| crystal | space group | case | functional | result | expt. |
|---|---|---|---|---|---|
| Al2Te3 | Cc | Sb at the Te position (SbTe) | the study of a defect (r2SCAN+rVV10, along one configuration coordinate) | width of the acceptor-related luminescence band at room temperature 0.27 eV; defect Huang-Rhys factor S 6.2 | - |
| Sr16Ag2Zr3Ti11O46(O2) | P1 | - | r2SCANh | net magnetization 0.00 μB per atom | - |
| Ca8In2O11 | C2/m | - | r2SCAN meta-GGA | net magnetization 0.00 μB per atom | - |
| Ca5In2Sb6 | Pbam | - | HSE06 hybrid DFT | calculated minimum direct band gap 0.63 eV; calculated band gap with SOC 0.54 eV | optical gap = 0.64 eV (Ca5Ga2As6 type, optical absorption), band gap = 0.64 eV (orthorhombic) |